the reactant complex (RC) for the insertion reaction SiHCl3 + SiH2 → SiH3SiCl3 in the gas phase (spin multiplicity 1) was studied in PBE0-D3(BJ)//ωB97X-D3(BJ) (remark: not checked against measurements), where its enthalpy at 298 K with respect to the infinitely separated reactants equals -39.4 kJ/mol.
the product complex of the gas-phase protolysis Ir(acac)(CO)2 + N2H4 → Ir(NH2NH)(CO)2 + Hacac (singlet; Hacac: acetylacetone (enol), acac: acetylacetonate) was studied in ωB97M-V//ωB97X-D3(BJ) (remark: not checked against measurements), where its enthalpy at 298 K with respect to the infinitely separated reactants equals 37.0 kJ/mol.
the product complex for the gas-phase abstraction reaction MoO2Br2 + SiCl3 → MoO2Br + SiBrCl3 (S = 1/2) was studied in PBE0-D3(BJ)//ωB97X-D3(BJ) (remark: not checked against measurements), where its enthalpy at 298 K with respect to the infinitely separated reactants equals -65.4 kJ/mol.
Within ωB97M-V//ωB97X-D3(BJ) (ωB97X-V for some structures), the reactant complex of the gas-phase oxidative addition MoCp(CO)(NO) + CH3OH → MoH(CH3O)Cp(CO)(NO) (spin multiplicity 1) (remark: not checked against measurements) is found to have an enthalpy at 298 K with respect to the infinitely separated reactants of -107.6 kJ/mol.
the MoO2F2···N2H4 precursor complex on the gas-phase protolysis pathway to MoO2(NH2NH)F + HF (spin multiplicity 1) was studied in PW6B95-D3(BJ)//ωB97X-D3(BJ) (remark: not checked against measurements), where its enthalpy at 298 K with respect to the infinitely separated reactants equals -93.6 kJ/mol.
Within PW6B95-D3(BJ)//ωB97X-D3(BJ), the reactant complex of the gas-phase protolysis Ir(acac)(CO)2 + CH3OH → Ir(CH3O)(CO)2 + Hacac (singlet; Hacac: acetylacetone (enol), acac: acetylacetonate) (remark: not checked against measurements) is found to have an enthalpy at 298 K with respect to the infinitely separated reactants of 26.6 kJ/mol.
the product adduct of HF and Si(OSiH3)3(SCH2CH3) resulting from the gas-phase reaction between CH3CH2SH and SiF(OSiH3)3 (singlet; second reactant: a molecular model of a fluoride; surface modeled: silica) was studied in ωB97M-V//ωB97X-D3(BJ) (remark: not checked against measurements), where its enthalpy at 298 K with respect to the infinitely separated reactants equals 63.0 kJ/mol.
Within PW6B95-D3(BJ)//ωB97X-D3(BJ), an intermediate of the gas-phase ligand exchange RhCp(CO)2 + AlCl3 → RhCl(CO)2 + AlCpCl2 (singlet state, old and new bonds both present) (remark: not checked against measurements) is found to have an enthalpy at 298 K with respect to the infinitely separated reactants of -29.5 kJ/mol.
Within PW6B95-D3(BJ)//ωB97X-D3(BJ), the reactant complex (RC) for the insertion reaction Al(CH3)2Cl + SiF2 → Al(SiClF2)(CH3)2 in the gas phase (spin multiplicity 1) (remark: not checked against measurements) is found to have an enthalpy at 298 K with respect to the infinitely separated reactants of -82.7 kJ/mol.
an intermediate of the gas-phase reaction MoOCl4 + Si(OSiH3)3 → MoCl4 + Si(O)(OSiH3)3 (doublet, with both the old and the new bonds; second reactant: a molecular model of an E′ centre, which is a threefold Si with an unpaired electron; surface modeled: silica) was studied in PBE0-D3(BJ)//ωB97X-D3(BJ) (remark: not checked against measurements), where its enthalpy at 298 K with respect to the infinitely separated reactants equals -341.0 kJ/mol.
Within r2SCAN-D4//ωB97X-D3(BJ), the gas-phase TiBr4 + Al(CH3)3 ligand-exchange product complex before dissociation into Ti(CH3)Br3 and Al(CH3)2Br (spin multiplicity 1) (remark: not checked against measurements) is found to have an enthalpy at 298 K with respect to the infinitely separated reactants of -54.2 kJ/mol.
Within PW6B95-D3(BJ)//ωB97X-D3(BJ), the gas-phase TiBr4 + Al(C2H5)3 ligand-exchange product complex before dissociation into Ti(C2H5)Br3 and Al(C2H5)2Br (spin multiplicity 1) (remark: not checked against measurements) is found to have an enthalpy at 298 K with respect to the infinitely separated reactants of -97.2 kJ/mol.